First-principles data

N_O in low-density a-InGaZnO4 (5.24 g/cm³) by HSE06 (relaxed in HSE06) (remark: a learned potential made the glass; not checked against measurements, and a related check on crystals missed) → standard deviation of the (+1/-1) charge transition level over sites 0.23 eV, standard deviation of the (+1/0) charge transition level over sites 0.36 eV, standard deviation of the (0/-1) charge transition level over sites 0.35 eV, std. dev. among sites of the +1/-1 transition energy level w.r.t. the VBM 0.25 eV, std. dev. among sites of the +1/0 transition energy level w.r.t. the VBM 0.37 eV, std. dev. among sites of the 0/-1 transition energy level w.r.t. the VBM 0.36 eV